First-principles data

Task: estimate the DFT (r2SCAN) result for thallium gallium telluride (space group I4/mcm).
Answer: density 6.92 g/cm³, energy above competing phases -68 meV/atom and cohesive energy 2.82 eV/atom